{"compound": "monoclinic HfSnSe2S2", "space_group": "#8", "method": "PBE+D3(BJ)", "cell volume per atom [Å³/atom]": 24}
{"compound": "cubic Ba3NAs", "space_group": "#221", "method": "r2SCAN", "cell volume per atom [Å³/atom]": 32}
{"compound": "orthorhombic WMoO4", "space_group": "#65", "method": "PBEsol", "cell volume per atom [Å³/atom]": 11}
{"compound": "triclinic SnPbSi3Ge5", "space_group": "#1", "method": "r2SCAN", "cell volume per atom [Å³/atom]": 24}